Calculated properties

HfV₃O₈ [C2/m] by DFT (PBEsol) -> theoretical energy gap 0.00 eV
WS₂ [P6₃/mmc], (0001) biaxial strain, ε = -1% by DFT (PBE) -> theoretical energy gap 0.90 eV; vs experiment: unstrained WS2 (2H, P63/mmc): band gap = 1.35 eV (single crystal, 300 K, indirect, optical absorption)